{"compound": "monoclinic zirconia", "system": "Ir substituting for Zr, charge +2, spin 3/2, about C1 symmetry, nucleus: Zr with 7 O at 2.03 to 2.42 Å, 3.4 Å from the atom with the most spin", "method": "r2SCAN on HSE06 geometries", "remark": "not checked against measurements", "CQ(⁹¹Zr) [MHz]": -32.9}